Calculated properties

1. amorphous SiO2 with 4.1 OH per nm², band of the symmetric C-H stretch of CH3 bonded to C (one mode per cell) at the reacting site after the step O-H* + Si(nPr)Cl3 → O-Si(nPr)Cl2* + HCl, 1.5 nm² cell: PBEsol (remark: not checked against measurements; one small patch, and a learned potential made the glass; the product may have lower forms) infrared intensity (per cell, field normal to the surface) 3.7 km/mol
2. bare Si(001) slab with the (2×1) reconstruction, band of the bend of SiH bonded to three Si (2 modes per cell) at the reacting site after the step PH3(g) → PH2* + H* (at the two atoms of one dimer (bare Si and bare Si)), slab model with a cell area of 2.4 nm²: rev-vdW-DF2 (remark: not checked against measurements; the product may have lower forms) infrared intensity (per cell, field normal to the surface) 0.1 km/mol
3. hydroxylated monoclinic HfO2(-111), with 2.3 terminal OH and 2.3 bridging OH per nm², band of the bend of OH bonded to Hf (one mode per cell) at the reacting site before the step O-H* + Hf(OMe)4 → O-Hf(OMe)3* + MeOH, 1.3 nm² cell: r2SCAN+rVV10 (remark: not checked against measurements) infrared intensity (per cell, field normal to the surface) 23 km/mol
4. AlN(10-10) fully covered with Al–NH2 and N–H groups (one adsorbate per top-layer Al or N), band of the scissor of NH2 bonded to Al and Hf (one mode per cell) at the reacting site after the step N-H* + Hf(NMe2)4 → N-Hf(NMe2)3* + HNMe2, slab model with a cell area of 0.9 nm²: rev-vdW-DF2 (remark: not checked against measurements; the product may have lower forms) infrared intensity (per cell, field normal to the surface) 1.2 km/mol
5. NH2/NH-terminated β-Si3N4(0001) (6.0 NH2 nm⁻², 6.0 NH nm⁻²), band of the N-H stretch of hydrogen-bonded NH bonded to two Si (the higher in wavenumber of 2 such; one mode per cell) at the reacting site after the step N-H* + SiH2I2 → N-SiH2I* + HI, slab model with a cell area of 1.5 nm²: PBEsol (remark: not checked against measurements; the product may have lower forms) infrared intensity (per cell, field normal to the surface) 39 km/mol
6. Ge(100)-(2×1), with one OH and one H on each dimer, and every OH on the same side of the row, band of the O-H stretch of OH bonded to Ge (the higher in wavenumber of 2 such; one mode per cell) at the reacting site after the step O-H* + HfCl4 → O-HfCl3* + HCl, 1.3 nm² cell: PBEsol (remark: not checked against measurements; the product may have lower forms) infrared intensity (per cell, field normal to the surface) 21 km/mol
7. hydroxylated wurtzite ZnO(0001), with 5.6 bridging OH per nm², band of the rock of CH3 bonded to Si (the highest in wavenumber of 3 such; 3 modes per cell) at the reacting site after the step O-H* + SiMe3(NMe2) → O-SiMe3* + HNMe2, 1.1 nm² cell: PBEsol (remark: not checked against measurements; the slab has an unscreened polarization field; the product may have lower forms; rough, from few k-points) infrared intensity (per cell, summed over both in-plane directions) 260 km/mol
8. Ta2O5 (amorphous, surface OH: 4.7 nm⁻²), band of the O-H stretch of OH bonded to two Ta (the lower in wavenumber of 2 such; one mode per cell), slab model with a cell area of 1.3 nm²: r2SCAN+rVV10 (remark: not checked against measurements; one small patch, and a learned potential made the glass) infrared intensity (per cell, field normal to the surface) 2.1 km/mol
9. clean GaN(10-10), band of the antisymmetric Ga-N stretch of NH bonded to three Ga (mixed with the skeletal bend at NH bonded to three Ga; 2 modes per cell) at the reacting site after the step H2O(g) → OH* + H* (at two bonded surface atoms (bare Ga and bare N)), 1.3 nm² cell: rev-vdW-DF2 (remark: not checked against measurements; the product may have lower forms; less sure, as it couples to atoms that were held) infrared intensity (per cell, field normal to the surface) 0.5 km/mol
10. Ru(0001), with a full layer of H in fcc hollows, band of the in-plane vibration of H bonded to three Ru (the lower in wavenumber of 2 such; 26 modes per cell), slab model with a cell area of 1.0 nm²: r2SCAN+rVV10 (remark: not checked against measurements) infrared intensity (per cell, field normal to the surface) 0.6 km/mol
11. 4H-SiC(0001), with one H on each top Si atom, band of the bend of SiH bonded to three C (10 modes per cell) at the reacting site before the step Si-H* + HfCl4 → Si-HfCl3* + HCl, 1.0 nm² cell: rev-vdW-DF2 (remark: not checked against measurements) infrared intensity (per cell, field normal to the surface) 0.0 km/mol
12. hydroxylated (0001) surface of α-Al2O3 at a bridging OH coverage of 15.3 nm⁻², band of the umbrella of CH3 bonded to C (2 modes per cell) at the reacting site after the step O-H* + Hf(MeCp)2Me(OMe) → O-Hf(MeCp)2(OMe)* + CH4, slab model with a cell area of 1.4 nm²: r2SCAN+rVV10 (remark: not checked against measurements; the product may have lower forms) infrared intensity (per cell, field normal to the surface) 0.2 km/mol